Simulation summary

r²SCAN run on magnesium indium sulfide (MgIn₂S₄) in Pnma finished: ε_elec from r2SCAN = 5.78
HSE run on CrRhO3 in Pna21 finished: calculated Eg (direct) = 3.14 eV, mass per unit volume = 6.97 g/cm3, energy relative to competing phases = 42 meV/atom
r2SCAN+U run on Ba6VMo5O24 in P-1, no spin finished: atomic volume = 16.7 A^3/atom
a fit to the RPA's screening (on r2SCAN's bands) run on MgCdGe2N4 in Pc finished: inverse screening length μ = 1.39 Å⁻¹
r2SCAN+rVV10 run on Mg2Sc2Ti5O2N7 in I4/mmm finished: calculated Eg = 0.00 eV
r²SCAN run on Ti-Mn-Co compound TiMnCo in Imma, (121) facet finished: work function = 4.24 eV
r²SCAN run on La-Pb-Sn compound La₂Pb₅Sn₃ in Cmmm finished: atomic volume = 30.0 A^3/atom
HSE run on PbGe₁₂Si₁₁O₄₈ in P1 finished: calculated Eg (direct) = 4.49 eV, calculated SOC-corrected band gap = 4.51 eV
r²SCAN run on hafnium nitride (Hf₃N₄) in Pbam finished: ΔEf = -1.84 eV per atom
r²SCAN run on barium zinc uranium oxide (Ba₂ZnUO₆) in Fm3̄m, (111) facet (remark: may be polar) finished: specific surface energy = 1.38 J m⁻²
r²SCAN run on manganese cobalt nickel germanide (MnCoNiGe) in P4/nmm finished: bulk elastic modulus = 184 GPa
r²SCAN run on ScAlO3 in R-3 finished: G = 106 GPa, modulus of elasticity = 274 GPa; vs experiment: ScAlO3 (perovskite, Pnma): shear modulus = 140 GPa (isotropic aggregate)
r²SCAN run on manganese osmium silicide (Mn₃Os₂Si) in Immm, no spin finished: atomic volume = 11.9 A^3/atom
DD-r2SCANH with spin-orbit coupling run on sodium yttrium tungsten oxide (NaY₅W₁₂O₃₂) in P2/m finished: calculated Eg = 2.98 eV
an optimally tuned hybrid (PBE-based) run on NaCl-type MgSe finished: tuned short-range Hartree–Fock exchange fraction = 36.9 %, spread Ω of the Wannier function used in the optimal tuning = 2.31 Å²
r²SCAN run on Au7Hg in P-6m2, (11-20) surface (remark: perhaps lowered by a distortion) finished: specific surface energy = 0.77 J m⁻²
r²SCAN run on magnesium chromium nitride (MgCr₃N₄) in Cmmm finished: ΔEf = -0.86 eV per atom
r²SCAN run on HfTi2Si6 in Cmcm finished: atomic volume = 14.9 A^3/atom
r²SCAN run on tantalum platinum boride (Ta₃Pt₂B₄) in Immm finished: calculated Eg = 0.00 eV
r²SCAN run on Hf₄AsN₄Te(100) in Pmma finished: work function = 4.64 eV
r2SCAN+U+rVV10 run on cobalt scandium oxide (CoSc₂O₄) in Fd3̄m, point defect v_O⁰, O-rich finished: formation energy = 6.77 eV
r²SCAN run on scandium titanium tungsten carbide (Sc₆Ti₂₀WC₂₆) in Imm2, (011) facet finished: specific surface energy = 1.60 J m⁻²
derived from r2SCAN, and from the RPA on the lowest face (on RPBE's orbitals, with r2SCAN's relaxation) run on Hf-Re compound HfRe in Pm3̄m finished: Rice–Thomson ratio μb/γ (b = atomic spacing, γ = RPA surface energy) = 7.3
r²SCAN run on Fe21Ge4BAs3 in P-3m1 finished: G = 46 GPa, modulus of elasticity = 125 GPa
a learned potential, on a structure that the potential relaxed and DFT didn't run on copper zirconium titanium sulfide (CuZrTi₂S₆) in P312 finished: V_MLIP (MLIP-relaxed geometry, not DFT-relaxed) = 18.29 A^3/atom, E_f (MLIP energy and geometry, not DFT-relaxed) = -1.371 eV per atom, MLP-predicted formation energy with respect to competing phases for a structure relaxed by the MLP only, without DFT = 45 meV/atom
HSE run on calcium aluminum thorium oxide (CaAl₂ThO₆) in Pmn2₁ finished: calculated Eg (direct) = 6.91 eV, calculated SOC-corrected band gap = 6.78 eV
r²SCAN run on Mg2PdF6 in P42/mnm, (100) surface finished: specific surface energy = 0.82 J m⁻²
HSE run on CuAg₂AsS₄ in I4̄2m finished: net magnetization = 0.00 μB per atom
HSE run on RbKHfO₄ in P2₁/c finished: calculated Eg = 5.44 eV
HSE run on Sn₂La₂O₇ pyrochlore finished: calculated Eg (direct) = 4.40 eV; vs experiment: optical gap = 3.93 eV (cubic, hydrothermal powder, 13 nm crystallites, from absorption edge, UV-vis diffuse reflectance)
RPBE run on yttrium thorium silicide (YThSi₂) in Cmcm, (021) facet finished: ΔE_N (RPBE) = -1.30 eV
r²SCAN run on magnesium hafnium nitride (MgHf₂N₃) in Immm, (001) facet finished: work function = 1.86 eV